[TM] Nb5Al (space group Cmmm): formation energy = -0.11 eV/atom